Calculated properties

## orthorhombic MoTi3N4 (space group #47)
DFT-HSE06 results
density of states within about 0.2 eV of the Fermi energy: 0.405 states/eV per atom

## orthorhombic Au5Ag (space group #65), -1% [010] uniaxial strain
DFT-r2SCAN results
density of states within about 0.2 eV of the Fermi energy: 0.276 states/eV per atom
ΔE vs. the undeformed cell: 0.309 meV/atom
uniaxial stress (tension positive): -0.412 GPa

## tetragonal Zr2TiRh (space group #123)
GAM results
density of states within about 0.2 eV of the Fermi energy: 1.361 states/eV per atom
mean carrier speed at the Fermi energy: 2.499 10⁵ m/s

## tetragonal RuRh2Ag (space group #123)
DFT (LDA) results
density of states within about 0.2 eV of the Fermi energy: 0.912 states/eV per atom
mean carrier speed at the Fermi energy: 4.571 10⁵ m/s

## tetragonal Ir5Pt3 (space group #123), fixed Ir5Rh3 cell
HISS results
density of states within about 0.2 eV of the Fermi energy: 0.809 states/eV per atom

## GaAsSiO (space group P4/nmm), on the lattice of CrAsSiO
DFT-HSE06 results
remark: doubtful
density of states within about 0.2 eV of the Fermi energy: 0.274 states/eV per atom

## cubic ZrIrCoAl (space group #216)
HISS results
density of states within about 0.2 eV of the Fermi energy: 0.195 states/eV per atom
spin polarization P close to the Fermi level: 100 %
maximum local spin moment: 1.665 Bohr magnetons

## cubic Ag7Sn (space group #225), (111) biaxial strain, ε_∥ = +1.5%, ε_⊥ = 0
DFT (LDA) results
density of states within about 0.2 eV of the Fermi energy: 0.251 states/eV per atom
ΔE vs. the undeformed cell: 6.498 meV/atom
average of the two in-plane principal stresses (tension taken as positive): 3.964 GPa

## 1T-VSe2 (space group P-3m1), -1% uniaxial strain along [0001]
r2SCAN+rVV10 results
density of states within about 0.2 eV of the Fermi energy: 0.530 states/eV per atom
mean carrier speed at the Fermi energy: 1.834 10⁵ m/s
spin polarization P close to the Fermi level: 83.47 %
maximum local spin moment: 1.317 Bohr magnetons

## hexagonal Ni2Al3 (space group #194), fixed Ni2Si3 cell
rMS-RPBEl results
density of states within about 0.2 eV of the Fermi energy: 0.486 states/eV per atom

## Mo2SiGe (space group Cmmm), on the lattice of Ti2SiGe
LDA (VWN) results
density of states within about 0.2 eV of the Fermi energy: 0.961 states/eV per atom
mean carrier speed at the Fermi energy: 4.289 10⁵ m/s

## L12 Pt3In (space group Pm-3m), +3.6% uniaxial strain along [001]
DFT-HSE06 results
density of states within about 0.2 eV of the Fermi energy: 0.608 states/eV per atom
mean carrier speed at the Fermi energy: 4.760 10⁵ m/s
uniaxial stress (tension positive): 5.578 GPa

## Mg2Si (space group P63/mmc)
PBEsol+D3 results
density of states within about 0.2 eV of the Fermi energy: 0.373 states/eV per atom

## LaGa2AlSb4 (space group C2/m)
DFT (LDA) results
density of states within about 0.2 eV of the Fermi energy: 0.487 states/eV per atom

## Ti4InSnC2 (space group P-6m2), on the lattice of Ti4InAlC2
AM05 results
density of states within about 0.2 eV of the Fermi energy: 0.380 states/eV per atom

## Si4C3Ge (space group P-43m)
DFT-HSE06 results
density of states within about 0.2 eV of the Fermi energy: 0.060 states/eV per atom

## tetragonal ordered TiNiCuIn0.5Al0.5 (space group #115)
DFT-r2SCAN results
density of states within about 0.2 eV of the Fermi energy: 0.493 states/eV per atom

## ScIrGa (space group P-6m2)
DFT-r2SCAN results
density of states within about 0.2 eV of the Fermi energy: 0.488 states/eV per atom
mean carrier speed at the Fermi energy: 5.165 10⁵ m/s
orientationally averaged unscreened plasma frequency: 4.964 eV
in-plane Drude plasma frequency: 5.812 eV
Drude ħω_p (c-axis component): 2.519 eV
product of resistivity and electron mean free path, averaged over directions: 12.52 10⁻¹⁶ Ω m²

## cubic AuCu (space group #221)
vdW-DF3-opt2 results
density of states within about 0.2 eV of the Fermi energy: 0.303 states/eV per atom

## MgGa3 (space group Pm-3m)
DFT-HSE06 results
density of states within about 0.2 eV of the Fermi energy: 0.303 states/eV per atom

## rhombohedral Nb2GaC (space group #160)
DFT-HSE06 results
density of states within about 0.2 eV of the Fermi energy: 0.332 states/eV per atom
mean carrier speed at the Fermi energy: 5.742 10⁵ m/s

## tetragonal Mo2Co2PtNi (space group #123)
DFT-r2SCAN results
density of states within about 0.2 eV of the Fermi energy: 0.839 states/eV per atom

## HfIn2Sn (space group I-4m2)
DFT-HSE06 results
density of states within about 0.2 eV of the Fermi energy: 0.312 states/eV per atom
mean carrier speed at the Fermi energy: 6.078 10⁵ m/s
arithmetic mean of the Voigt and Reuss shear moduli: 34.31 GPa
Hill Young's modulus E_H: 90.50 GPa
elastic stiffness coefficient c11: 120.6 GPa
elastic stiffness coefficient c12: 75.76 GPa

## tetragonal HfTa2Mo (space group #123), fixed TiTa2Mo cell
N12 results
density of states within about 0.2 eV of the Fermi energy: 1.228 states/eV per atom
mean carrier speed at the Fermi energy: 4.456 10⁵ m/s

## trigonal TaTi2SiC4 (space group #156), external pressure of 4.5 GPa
DFT-HSE06 results
density of states within about 0.2 eV of the Fermi energy: 0.361 states/eV per atom

## Y3N2 (space group R-3m)
DFT-r2SCAN results
density of states within about 0.2 eV of the Fermi energy: 0.582 states/eV per atom
orientationally averaged unscreened plasma frequency: 2.799 eV
in-plane Drude plasma frequency: 3.274 eV
Drude ħω_p (c-axis component): 1.439 eV
product of resistivity and electron mean free path, averaged over directions: 22.46 10⁻¹⁶ Ω m²
in-plane ρλ product: 16.30 10⁻¹⁶ Ω m²

## Pd4AuGaP (space group P4/mmm)
PBEsol+SOC results
remark: doubtful
density of states within about 0.2 eV of the Fermi energy: 0.366 states/eV per atom

## hexagonal WC, ε_biax = -3% in the (11-20) plane
OFR2 results
density of states within about 0.2 eV of the Fermi energy: 0.147 states/eV per atom
ΔE vs. the undeformed cell: 56.09 meV/atom
average of the two in-plane principal stresses (tension taken as positive): -29.23 GPa

## orthorhombic Sb3GaN2As2 (space group #38)
DFT (LDA) results
density of states within about 0.2 eV of the Fermi energy: 0.203 states/eV per atom

## monoclinic Ta2VCo2Cu (space group #12)
r2SCAN+rVV10 results
density of states within about 0.2 eV of the Fermi energy: 1.037 states/eV per atom

## cubic TiVMoPt (space group #216)
SG4 results
density of states within about 0.2 eV of the Fermi energy: 1.098 states/eV per atom
mean carrier speed at the Fermi energy: 2.457 10⁵ m/s
arithmetic mean of the Voigt and Reuss shear moduli: 95.96 GPa
Hill Young's modulus E_H: 252.8 GPa
elastic stiffness coefficient c11: 363.6 GPa
elastic stiffness coefficient c12: 164.6 GPa

## monoclinic Y4CSeS2 (space group #10)
HISS results
density of states within about 0.2 eV of the Fermi energy: 0.228 states/eV per atom